According to BEEF-vdW, Ta$_{2}$NbCo$_{2}$Cu (I4/mmm, tetragonal) has a calculated VBM–CBM gap of 0.00 eV.
At the HSE06 level, a (11-20)-oriented surface of Zr$_{4}$Sn$_{2}$CN (P-3m1, trigonal) (8.3 Å thick film) shows a calculated VBM–CBM gap of 0.00 eV.
According to AM05, a (0001)-oriented surface of Ta$_{2}$Mo$_{3}$ (R-3m, rhombohedral) (18.5 Å thick film) has a calculated VBM–CBM gap of 0.00 eV.
According to HSE06, CoPdNi$_{4}$B$_{2}$ (Pm, monoclinic) has a calculated VBM–CBM gap of 0.00 eV.